How well do first-principles methods describe (NS2)(AsF6) (C2/m)?

Density
- lab: 2.66 g/cm³ (monoclinic, single crystal, 293 K, X-ray density, X-ray diffraction)
- calculated, r2SCAN+D4: 2.86 g/cm³
- calculated, optB86b-vdW: 2.81 g/cm³
- calculated, HSE06+D3: 2.697 g/cm³
- calculated, r2SCAN+D3(BJ): 2.87 g/cm³
- calculated, rev-vdW-DF2: 2.78 g/cm³
- calculated, r2SCAN+rVV10: 2.93 g/cm³